Computed values

- tetragonal Al3CuIn2Se8 (space group P-4, no. 81): mBJ hole mass (harmonic mean over directions) 2.024 m_e
- La5Sn2O12 (space group C2/m): r2SCAN+rVV10 density of states within about 0.4 eV of the Fermi level 0.855 states/eV per atom